CuHfP2 [P4/nmm, #129]; MS2 (remark: doubtful: the average over energy may be far from the value at the Fermi level itself, and can even change the other way); density of states within about 0.2 eV of the Fermi level: 0.293 states/eV per atom
NbRh [Cmmm, #65]; r2SCAN meta-GGA; density of states within about 0.2 eV of the Fermi level: 0.879 states/eV per atom; mean Fermi velocity: 4.021 10⁵ m/s; Drude plasma energy (mean over directions): 5.684 eV; resistivity times mean free path, ρλ (mean over directions): 7.702 10⁻¹⁶ Ω m²
AtO2V [Cmcm, #63], cell parameters taken from TaO2At; DFT-LDA; density of states within about 0.2 eV of the Fermi level: 0.454 states/eV per atom
CuLaMg2 [F-43m, #216]; HSE06 hybrid DFT; density of states within about 0.2 eV of the Fermi level: 0.357 states/eV per atom; mean Fermi velocity: 4.231 10⁵ m/s